First-principles data

r2SCAN+D3(BJ) predicts that S substituting for As in Al2PAs in R3m (under +1.5% of biaxial strain in the (0001) plane ({111} on the underlying cubic axes), 1 in 7) (remark: doubtful: it includes the strain energy of another functional's geometry) has an energy of substitution of 0.15 eV.